Calculated properties

formula  system  functional  remark  result
amorphous form of InGaZnO4  O atom (neighbours Zn at 2.02 Å (which has 4 O), In at 2.20 Å (6 O), In at 2.23 Å (5 O), In at 2.31 Å (6 O); 2.59 Å from the defect) at an O vacancy holding one H (charge -1; as H on metal; the missing O was bonded to 2 In and 2 Zn; nearest metals In at 2.0 Å, Zn at 2.0 Å, In at 2.5 Å, Zn at 2.8 Å and Ga at 3.6 Å)  r2SCAN  such values missed their lab check; a learned potential made the glass; it may ionize in a larger cell; metals trap two of the electrons, and in HSE06 such forms are almost never as stable as charge +1  oxygen-17 quadrupolar coupling C_Q 1.70 MHz; ηQ 0.60
an O vacancy with added 2 H near the interface of amorphous SiO2 on amorphous InGaZnO4 (model 2)  0.5 Å into the amorphous SiO2 from interface 2  HSE06  one site in one model; includes a wider rearrangement of the stack; the passivant doesn't stay bonded at the defect; not checked against measurements  energy released on binding 2 free H atoms, for EF = E_VBM of amorphous InGaZnO4 9.96 eV; binding energy against dissociation into 2 free H atoms (positive = bound), at EF = EV + Eg/2 of amorphous InGaZnO4 7.34 eV